First-principles data

HCl adsorbed on Ni(111)
functional: optB88-vdW//rev-vdW-DF2
remark: the same calculation in rev-vdW-DF2 missed its lab check
adsorption energy E_ads (negative = bound): -0.26 eV

AlCl3 + clean bixbyite In2O3(111) system, 0.56 intact molecules per nm²
functional: rev-vdW-DF2//r2SCAN+rVV10
remark: not checked against measurements; counts from the monomer, though the vapour can be largely dimers
adsorption energy (negative if bound): -2.88 eV

SiF4 adsorbed on Si-terminated NiSi2(111)
functional: RPBE//rev-vdW-DF2
remark: the same calculation in rev-vdW-DF2 missed its lab check
adsorption energy E_ads (negative = bound): 0.08 eV
reaction energy to form it from the gases HF, SiH4 and H2: -4.55 eV

MoO2Cl2 adsorbed on chlorinated rutile TiO2(110), with 2.6 terminal Cl and 2.6 bridging Cl per nm², coverage 0.87 per nm², intact
functional: ωB97M-V//r2SCAN+rVV10
remark: not checked against measurements; depends on the slab's thickness
adsorption energy (negative if bound): -1.37 eV

HCHO on W(110)
functional: RPBE//rev-vdW-DF2
remark: the same calculation in rev-vdW-DF2 missed its lab check
adsorption energy E_ads (negative = bound): -1.67 eV
reaction energy to form it from the gases CH4, H2O and H2: 0.70 eV

adsorbed HCl on Al-terminated θ-CuAl2(001)
functional: r2SCAN+rVV10//rev-vdW-DF2
remark: the same calculation in rev-vdW-DF2 missed its lab check; some starts fell apart, so it may be short-lived
adsorption energy E_ads (negative = bound): -0.23 eV

TaCl5 adsorbed on α-quartz SiO2(0001) with 9.7 × 10¹⁴ geminal silanols per cm², 0.70 intact molecules per nm²
functional: rev-vdW-DF2//r2SCAN+rVV10
remark: the same calculation in r2SCAN+rVV10 missed its lab check
adsorption energy (negative if bound): -0.80 eV

SiMe4 adsorbed on bare Rh(111), 1.01 intact molecules per nm²
functional: vdW-DF2
remark: the same calculation in r2SCAN+rVV10 missed its lab check
adsorption energy (negative if bound): -0.43 eV

adsorbed BCl3 on clean MgO(100), 0.71 intact molecules per nm²
functional: HSE06-D3//r2SCAN+rVV10
remark: not checked against measurements; a bond of the surface opens
adsorption energy (negative if bound): -2.57 eV

CH3F adsorbate on the clean (0001) surface of ruthenium, 0.99 intact molecules per nm²
functional: vdW-DF2
remark: the same calculation in r2SCAN+rVV10 missed its lab check
adsorption energy (negative if bound): -0.27 eV

Si2H6 adsorbed on bare CoSi2(111), ending in a Si-Co-Si trilayer, coverage 0.91 per nm², intact
functional: rev-vdW-DF2
remark: not checked against measurements; at best metastable, as a reacted form is lower in r2SCAN+rVV10
adsorption energy (negative if bound): -0.33 eV

TiCl4 on (2×1) Si0.5Ge0.5(100) with the dimer dangling bonds saturated by hydrogen, one H per dimer atom, 0.82 intact molecules per nm²
functional: RPA@PBEsol//r2SCAN+rVV10
remark: not checked against measurements; one random arrangement of the alloy
adsorption energy (negative if bound): -0.34 eV